Calculated properties

InGaN2 [No. 122], N vacancy defect (Vac_N) by DD-RSH-CAM (remark: further charges may be stable) => (3+/2+) triple donor level above the valence band 0.44 eV, (3+/2+) triple donor level below the conduction band 1.16 eV, (2+/+) double donor level above the valence band 0.50 eV, (2+/+) double donor level below the conduction band 1.10 eV, (+/0) donor level above the valence band 1.59 eV, (+/0) donor level below the conduction band 0.01 eV
alpha-Al4SiC4(21-30) surface, outermost layer Al3C2, subsurface Al2Si2C4, from the bulk band edges by HSE06 => ionization energy 4.97 eV
BaB2Se4 [No. 9], interstitial Se (Se_i), growth conditions most conducive to defect formation by r2SCAN+rVV10 with HSE06 band edges => ΔE_f(q = +2) with the Fermi energy at the VBM -0.17 eV, ΔE_f(q = +1) with the Fermi energy at the VBM 0.55 eV, ΔE_f(q = 0) with the Fermi energy at the VBM 0.87 eV, ΔE_f(q = -1) with the Fermi energy at the VBM 3.02 eV, ΔE_f(q = -2) with the Fermi energy at the VBM 5.42 eV
Fe5Co [Cmmm], (130) surface, ending in half a plane of Fe2Co over 3 Fe by r²SCAN => outward displacement of the outermost Fe atoms relative to the slab centre -0.03 Å, outward displacement of the outermost Co atoms relative to the slab centre -0.12 Å